First-principles data

1. triclinic CuSe2Br6 [P-1, No. 2], pressurized to 1 GPa: r²SCAN+D3(BJ) density of states within about 0.2 eV of the Fermi level 0.408 states/eV per atom
2. orthorhombic La2GaAl4Si [Amm2, No. 38]: optB86b-vdW (remark: doubtful) density of states within about 0.2 eV of the Fermi level 0.312 states/eV per atom